Simulation summary

We ran r²SCAN+rVV10 on C12H14Cl4CuF2N2 (P2_1/c) and found that its Bader partial charge averaged over N sites is -1.17 e, its Bader partial charge averaged over H sites is 0.27 e, its Bader partial charge averaged over Cu sites is 1.00 e, its Bader partial charge averaged over C sites is 0.13 e, its Bader partial charge averaged over Cl sites is -0.65 e and its Bader partial charge averaged over F sites is -0.69 e. We ran r2SCAN on RhPdP (F-43m) and found that its interband imaginary permittivity ε″ at 0.5 eV is 25, its interband imaginary permittivity ε″ at 0.75 eV is 20, its interband imaginary permittivity ε″ at 1 eV is 25, its interband imaginary permittivity ε″ at 1.25 eV is 22, its interband imaginary permittivity ε″ at 1.5 eV is 20 and its interband imaginary permittivity ε″ at 2 eV is 18. When La6Co2Pt (P-31m) is calculated with r²SCAN+rVV10, the size of the Co NMR quadrupolar coupling CQ is 0.844 MHz and the highest nuclear quadrupole resonance frequency of cobalt is 0.181 MHz. When K3NpPu3Te8 (R-3m) is calculated with r²SCAN+rVV10, the E_above_hull is 44 meV per atom, the energy of cohesion is 3.95 eV/atom and the mass density is 6.05 g/cm³. When Mn (Im-3m) is calculated with r2SCAN, the λ at the reflectance dip is 400 nm and the reflectance at the dip minimum is 29 %. When Ba2Ni4Ga3Si (P-4m2) is calculated with r2SCAN, the mean atomic volume is 19.9 A^3/atom. We ran r²SCAN+U on CsTl2NpI8 (P-1) and found that its E_f is -1.03 eV/atom. When V2Rh3Pd (Cmmm) is calculated with r2SCAN, the unscreened Drude ħω_p is 4.44 eV, the unscreened plasma energy (minimum over polarisation directions) is 3.84 eV, the lowest plasmon energy ħω_pl is 9.44 eV, the Q_LSP (−ε′/ε″) at 633 nm is 0.27, the fraction of incident sunlight absorbed by an opaque specimen is 30 % and the visible light transmission (VLT) through a 10 nm film is 9 %.